Calculated properties

one-shot HSE06 on r2SCAN+rVV10 orbitals and geometries run on isolated slab of 6 cation layers cleaved from bulk Fm-3m fluorite CeO2 parallel to (100), 2 N substituted for 3 O, 1× per 29 Å² surface cell on each side (remark: not checked against measurements; the k-mesh can miss a band edge) finished: ionization energy averaged over both surfaces = 5.05 eV
one-shot HSE06 on r2SCAN+rVV10 orbitals and geometries run on free-standing La2O3 (0001) thin film of 6 cation layers (hexagonal, P-3m1), indexed on a 3.9 × 3.9 × 6.1 Å cell, 2×2 cell, bare, doped with 1 Si for La and 1 N for O per 53 Å² cell, dopants in the middle layers (remark: not checked against measurements; the k-mesh can miss a band edge) finished: IE (higher-E_vac face) = 5.85 eV, ionization potential (IP) at the face with the lower vacuum level = 5.54 eV, χ (face with higher E_vac) = 1.26 eV, electron affinity relative to the lower of the film's two vacuum levels = 0.95 eV, calculated energy band gap (counting any surface states) = 4.59 eV
r2SCAN+rVV10 run on free-standing rutile (P42/mnm) GeO2(101) slab with 6 cation layers, 2 by 1 cell, each surface having taken up 2 NH3 for every 46 Å² (remark: the same calculation in HSE06 missed its lab check; sensitive to the arrangement of H; the k-mesh can miss a band edge) finished: ionization energy from the bulk VBM averaged over both surfaces = 5.82 eV
r2SCAN+rVV10 run on a free-standing (-111) film of 6 cation layers cut from monoclinic (P21/c) HfO2, with 2 H2O taken up on each face, doped with 1 Si for Hf per 44 Å² cell, dopants in the outermost cation layer (remark: not checked against measurements; includes a lasting rearrangement of the host; sensitive to the arrangement of H; the k-mesh can miss a band edge) finished: vacuum level on the side nearer the dopants minus the valence band edge energy = 7.39 eV, IP (far surface) = 6.51 eV, electron affinity of the surface near the dopants = 2.76 eV, electron affinity (E_vac − E_C), far face = 1.89 eV, calculated energy band gap (counting any surface states) = 4.63 eV
r2SCAN+rVV10 run on M-phase (P21/c) ZrO2 (-111) film with 6 layers of metal ions and vacuum on both sides, bare, defects per 44 Å²: 1 Be on Zr and 1 V_O, dopant position: cation layer 2 (surface = 1) (remark: not checked against measurements; includes a lasting rearrangement of the host; includes a move of the O vacancy to the surface; the k-mesh can miss a band edge) finished: vacuum level on the side nearer the dopants minus the valence band edge energy = 6.57 eV, IP (far surface) = 6.83 eV, electron affinity of the surface near the dopants = 2.66 eV, electron affinity (E_vac − E_C), far face = 2.92 eV, calculated energy band gap (counting any surface states) = 3.91 eV
r2SCAN+rVV10 run on M-phase (P21/c) HfO2 (101) film with 8 layers of metal ions and vacuum on both sides, 3 H2O adsorbed on each surface per 41 Å² cell (remark: not checked against measurements; sensitive to the arrangement of H; the k-mesh can miss a band edge) finished: ionization energy averaged over both surfaces = 6.11 eV, depth of the conduction band minimum below the vacuum level, averaged over both faces = 1.24 eV, calculated energy band gap (counting any surface states) = 4.87 eV
HSE06 on r2SCAN+rVV10 geometries run on slab model of the orthorhombic Pca21 Hf0.5Zr0.5O2 (001) surface (free-standing, 6 cation layers), H2O coverage of 2 per 26 Å² on each side, polar axis along [001], Hf and Zr on alternating planes, faces identified by the as-cut polarization (remark: not checked against measurements; the film left that phase as it relaxed, and what it became depends on the search; sensitive to the arrangement of H; the k-mesh can miss a band edge) finished: ionisation potential at the positive polar surface = 5.73 eV, ionization potential (IP) of the negative polar face = 6.18 eV, electron affinity E_vac − E_C on the side with positive bound polarization charge = 0.64 eV, electron affinity of the negative polar surface = 1.08 eV
r2SCAN+rVV10 run on slab model of the orthorhombic Pca21 ZrO2 (100) surface (free-standing, 3 cation layers), polar axis ∥ c, adsorbate-free (remark: not checked against measurements; it may have no barrier to the lower form; only metastable; the k-mesh can miss a band edge) finished: IE (higher-E_vac face) = 7.40 eV, ionization potential (IP) at the face with the lower vacuum level = 7.16 eV, χ (face with higher E_vac) = 3.76 eV, electron affinity relative to the lower of the film's two vacuum levels = 3.53 eV, calculated energy band gap (counting any surface states) = 3.64 eV